formula & space group & case & functional & remark & net spin on all the C atoms [electrons] & net spin on all the Pt atoms [electrons] & net spin on all the Si atoms [electrons] \\
\hline
4H-SiC & #186 & Pt_Si, 4H, q = 0, S = 1, Si(h) site, approx. Cs symmetry & DD-PBE0 on HSE06 geometries & the ground state is unsure & 1.07 & 0.64 & 0.29 \\